{"compound": "Sr₃ZrV₂O₉", "space_group": "No. 5", "method": "r²SCAN+U", "effective mass of electrons [m₀]": 1.40}
{"compound": "C₁₄H₁₄N₄S₄", "space_group": "No. 15", "method": "r²SCAN+rVV10", "effective mass of electrons [m₀]": 3.40}